Calculated properties

harmonic transition-state theory on RPBE//rev-vdW-DF2 predicts that Ti(NH$_{2}$)(HI)* dissociation into Ti(NH$_{2}$)* and HI* on the N/Ti-terminated TiN(100) surface has a log10 of the forward rate constant in s⁻¹ (200 °C) of 5.7, a log10 of the forward rate constant in s⁻¹ (300 °C) of 7.1 and a log10 of the forward rate constant in s⁻¹ (400 °C) of 8.1.
transition-state theory with Eckart tunneling on PW6B95-D3(BJ)//ωB97X-D3(BJ) predicts that the gas-phase reaction HfI4 + cyclo[OSiH2OSiH2OSiH2] → Hf(OSiH2OSiH2OSiH2I)I3 (second reactant: a molecular model of a siloxane ring of three Si; surface modeled: silica) (remark: not checked against measurements) has a log10 of the rate constant in cm³ molecule⁻¹ s⁻¹ (100 °C, high-pressure limit) of -21.9, a log10 of the rate constant in cm³ molecule⁻¹ s⁻¹ (200 °C, high-pressure limit) of -20.4, a log10 of the rate constant in cm³ molecule⁻¹ s⁻¹ (300 °C, high-pressure limit) of -19.4 and a log10 of the rate constant in cm³ molecule⁻¹ s⁻¹ (400 °C, high-pressure limit) of -18.6.
r2SCAN+rVV10 predicts that a free-standing (111) film of 2 cation layers cut from polar orthorhombic (Pca21) HfO2 (polar axis c, with 4 H2O taken up on each face and 1 × (H⁺ taken off on the positive face and H⁺ added on the negative face) per 45 Å² cell) (remark: not checked against measurements; some molecules are loosely bound and turn easily; sensitive to the arrangement of H; the k-mesh can miss a band edge) has an ionisation energy (polarization's positive face) of 6.18 eV and an ionisation energy (polarization's negative face) of 5.16 eV.
dielectric-dependent range-separated hybrid r2SCAN predicts that S-site Te in free-standing 1T-ZrS$_{2}$ single layer (remark: one charge is never the lowest in HSE06 (negative U); such values missed their lab check) has a transition level above valence band (+2/+1) of 0.73 eV, a transition level below conduction band (+2/+1) of 2.12 eV, a transition level relative to the vacuum level (+2/+1) of -6.77 eV, a transition level above valence band (+1/0) of 0.63 eV, a transition level below conduction band (+1/0) of 2.23 eV and a transition level relative to the vacuum level (+1/0) of -6.88 eV.
LDA predicts that wurtzite-structure ZnO with 25% of its cation sites occupied by Be ((0001) film at -2% biaxial strain, one quasi-random Zn36Be12O48 cell, single domain) (remark: not checked against measurements; linear only in small strains) has an elastic constant C11 of 264 GPa, an elastic constant C12 of 152 GPa, an elastic constant C13 of 130 GPa, an elastic constant C33 of 302 GPa and an elastic constant C44 of 48 GPa.
LDA predicts that monoclinic P21/c HfO$_{2}$ with 12.5% cation-site Sc doping and 3.12% of O sites vacant for charge compensation (clamped to the polar phase's (001) plane at -2% biaxial strain, in its own lowest orientation, one quasi-random Hf28Sc4O62 cell) (remark: not checked against measurements) has a mean static permittivity (at fixed strain) of 16.2, a static permittivity normal to the film (at fixed strain, with its long axis along the film's normal and its twofold axis in the film's plane) of 14.5, a mean optical permittivity of 4.94, a lowest principal static permittivity (at fixed strain) of 14.2, a middle principal static permittivity (at fixed strain) of 17.0 and a highest principal static permittivity (at fixed strain) of 17.5.
RPBE//rev-vdW-DF2 gives Hf(N(CH3)2)2(NH) adsorbed on Hf/N-terminated HfN(100) (remark: the same calculation in rev-vdW-DF2 missed its lab check; the program warned about an electronic state) a formation energy (against Hf(s), CH4(g), NH3(g) and H2(g)) of 2.58 eV.
RPBE//rev-vdW-DF2 gives SiClI$_{3}$ adsorbed on Ru/Si-terminated CsCl-type RuSi(110) (remark: the same calculation in rev-vdW-DF2 missed its lab check; some starts fell apart, so it may be short-lived) an adsorption energy (negative if bound) of 0.19 eV and a formation energy (against HCl(g), SiH4(g), HI(g) and H2(g)) of -2.21 eV.
rev-vdW-DF2//r2SCAN+rVV10 gives the reaction Hf(MeCp)2Me(OMe) → Hf(MeCp)2Me* + OMe* (Hf(MeCp)2Me(OMe) = methoxo(methyl)bis(methylcyclopentadienyl)hafnium) on clean Mo(110) (1.12 nm² cell) (remark: r2SCAN+rVV10 missed its lab check on barriers; a higher saddle may lie on the way; crowded by its periodic images; the adsorbed molecule has a nearly broken bond) an activation barrier (from the adsorbed state) of 0.66 eV.
HSE06 predicts that interstitial As in diamond cubic Si in Fd-3m (net spin 0 μB at charge +3 and 1 μB at charge +2) (remark: the same atoms are lower as another defect; it has rearranged away from the named sites; one charge is never the lowest (negative U); the carrier changes its orbital on the way; one vibration describes it poorly; such barriers missed their lab check, and real ones can be far lower) has a classical capture barrier from the configuration-coordinate curves (hole capture at charge +2) of 0.13 eV.
HSE06 gives a substitutional Mg impurity at the Zr site (Mg$_{\mathrm{Zr}}$) in monoclinic zirconia (charge -2) a distance from Mg to O (the 7th nearest O) of 2.48 Å and a stretching force constant between Mg and O (the 7th nearest O) of -1.7 eV/Å².
ωB97M-V/C-PCM//B3LYP-D4 gives ethylenediamine-promoted hydrolytic cleavage of the Si–N bond of Si(NHSiH$_{3}$)$_{2}$F-NHSiH$_{3}$ (a cluster representing silicon nitride) in water (3 further explicit waters, etchant at 1 mol/L, associative path) (remark: this method missed its lab check) a Gibbs energy of the fourth transition state relative to the separated reactants (Si-N breaks and H transfer, 25 °C) of 24.0 kJ/mol and a Gibbs energy of the product complex relative to the separated reactants (25 °C) of -11.2 kJ/mol.
PBE0-D3(BJ)/SMD//B3LYP-D4 gives the reaction of H$_{3}$O⁺(aq) with the GaP model cluster Ga(OH)$_{2}$(H$_{2}$O)-PH$_{2}$ that hydrolyzes the Ga–P bond (6 further explicit waters, etchant at 1 mol/L, hydrolysis) (remark: this method missed its lab check; the change with temperature is unreliable; the metal has fewer neighbors than in many solids, so may react far more easily than its film; the metal may hold too few waters; ωB97M-V's barriers on metals are below measured ones) a log10 of the Eyring rate per bond in s⁻¹ (80 °C, 1 mol/L of etchant) of 3.9 and a log10 of the Eyring rate per bond in s⁻¹ (160 °C, 1 mol/L of etchant) of 5.6.
rev-vdW-DF2 gives the reaction Rh(C2H4)(acac)* → Rh(acac)* + C2H4* on Rh(211) (acac: acetylacetonate) a Rh-C distance in the transition state (breaking bond) of 2.43 Å, a magnitude of the transition state's imaginary frequency (rigid slab) of 67 cm-1, a net Bader charge on the adsorbate in the transition state of -0.34 e and a zero-point correction to the forward barrier of -0.07 eV.
LAK on r2SCAN geometries gives an O atom (bonded to 4 Zn; 3.70 Å from the defect) at an O vacancy holding two H (charge +2; as one H on metal and a hydroxyl; the missing O was bonded to 1 In, 1 Ga and 2 Zn; nearest metals Ga at 1.8 Å, Zn at 2.1 Å, In at 2.3 Å, Zn at 2.5 Å and Zn at 3.3 Å) in amorphous InGaZnO$_{4}$ generated with a cooling rate of 270 K/ps (remark: such values missed their lab check; a learned potential made the glass) a quadrupole coupling C_Q of ¹⁷O of 2.17 MHz.
ωB97X-D3(BJ) predicts that gaseous Ru(CO)3(CNMe)⁻ (doublet, anion of: tricarbonyl(methyl isocyanide)ruthenium) has a Hirshfeld charge on the Ru atom of 0.07 e, a least positive Hirshfeld charge on one carbonyl ligand of -0.28 e, a most positive Hirshfeld charge on one carbonyl ligand of -0.26 e, a Hirshfeld charge on the methyl isocyanide ligand of -0.27 e, a Hirshfeld spin population on the Ru atom of 0.29 and a lowest Hirshfeld spin population on one carbonyl ligand of 0.11.
r2SCAN-D4/SMD//B3LYP-D4 with no outer waters predicts that the aqueous equilibrium [Al(H2O)6]³⁺ + C2H4NO2⁻ ⇌ [Al(C2H4NO2)(H2O)4]²⁺ + 2 H2O (ligand, in any protonation state: acetohydroxamate) (remark: the same calculation in ωB97M-V/SMD missed its lab check; the method's mean absolute error on like measurements is 8.8 log units) has a log10 of the binding constant at 25 °C of 25.2.
RPBE//rev-vdW-DF2 gives the surface reaction Ti(CH$_{3}$)Cl$_{3}$(ads) + H(ads) → TiCl$_{3}$(ads) + CH$_{4}$(ads) on Si-terminated C49 TiSi$_{2}$(021) (a < c < b setting) (remark: this method puts whole depositions too far uphill; the surface itself rearranges) a reaction energy (each species adsorbed separately) of -0.85 eV.
LAK on r2SCAN geometries predicts that a Ga atom (neighbours O at 1.81, 1.85, 1.85 and 1.87 Å; nearest metal Ga at 3.03 Å; 4.96 Å from the defect) at an O vacancy holding one H (charge 0; as H on metal; the missing O was bonded to 1 In and 3 Ga; nearest metals Ga at 1.9 Å, Ga at 2.1 Å, In at 2.3 Å, Ga at 2.3 Å and In at 3.5 Å) in amorphous InGaO_x (In/Ga = 1/5) (remark: a learned potential made the glass; it may ionize in a larger cell; this form is never the stable one in HSE06) has a net s spin on the atom (in its PAW sphere) of 0.006 electrons, a net p spin on the atom (in its PAW sphere) of 0.006 electrons and a net d spin on the atom (in its PAW sphere) of 0.001 electrons.
transition-state theory on r2SCAN+rVV10 gives the reaction [C4H12NSi]* + Ru(C6H6)(chd) → [C4H12NSi]Ru(C6H6)* + chd (Ru(C6H6)(chd) = (benzene)(1,3-cyclohexadiene)ruthenium) at a full inhibitor layer of bis(dimethylamino)dimethylsilane (bound by SiMe2(NMe2)2 + H* → SiC4H12N* + C2H7N; 2.1 per nm²) on OH-terminated amorphous SiO$_{2}$ (4.1 OH nm⁻²) (1.45 nm² cell, gas at 10 Pa) (remark: not checked against measurements; from a constrained structure, not a true saddle; one patch of a glass that a learned potential made; the separated products may be too high; the slab has a lower form; the true top may be higher; with estimated vibrations) a log10 of the net rate per site in s⁻¹, ignoring competing reactions (150 °C) of -31.8, a log10 of the net rate per site in s⁻¹, ignoring competing reactions (250 °C) of -26.0 and a log10 of the net rate per site in s⁻¹, ignoring competing reactions (350 °C) of -22.1.
HSE06 (partly with r2SCAN force constants) + T-matrix and Boltzmann transport predicts that a F interstitial defect (F$_{\mathrm{i}}$) in zinc-blende gallium arsenide in F-43m (charge -1, no free-carrier scattering) (remark: the same calculation in r2SCAN missed its lab check on dopants that give free carriers; the defect's scattering is probably a little low) has a threshold defect concentration (lowering the lattice thermal conductivity at 300 K by 10%) of 7.6e+18 cm⁻³ and a threshold defect concentration (lowering the lattice thermal conductivity at 300 K by 50%) of 1.4e+20 cm⁻³.
B2GP-PLYP-D3(BJ)//ωB97X-D3(BJ) gives gaseous IrCp(C4H6) (name: (butadiene)(cyclopentadienyl)iridium) (remark: not checked against measurements; the ion is at best metastable) an adiabatic electron affinity (the anion is rearranged) of -0.80 eV and an anion vertical detachment energy (the anion is rearranged) of 1.32 eV.
ωB97M-V//ωB97X-D3(BJ) gives the gas-phase dissociation SH(OEt)⁺ → SH + OEt⁺ (rearranged) (remark: not checked against measurements) a dissociation energy at 0 K of 0.16 eV.
transition-state theory on HSE06-D3(BJ)//r2SCAN+rVV10 predicts that H2 adsorbed on amorphous MoO3 with 4.1 OH per nm² (a model of molybdenum's native oxide), carrying the product of O-H* + MoO2Cl2 → O-MoO2Cl* + HCl (1.46 nm² cell, gas at 10 Pa) (remark: not checked against measurements; one patch of a glass that a learned potential made; the precursor's own reaction is doubtful) has a log10 of the equilibrium fractional coverage by the intact molecule, ignoring reactions (250 °C) of -6.9.